Calculated properties

Task: estimate the PBEsol ΔSCF on r2SCAN+rVV10 geometries result for a Cl atom (bonded to Si, and to Ir of the surface) of intact adsorbed SiMe2Cl2 on Ir(111), with a quarter layer of O in fcc hollows (2×2) (coverage 0.98 per nm²) (remark: not checked against measurements; at best metastable, as a reacted form is lower).
Answer: core-level Cl 2p3/2 binding-energy shift (relative to Cl bonded to Si in gaseous SiMe2Cl2, after adding the adsorbate-free surface's work function) -0.80 eV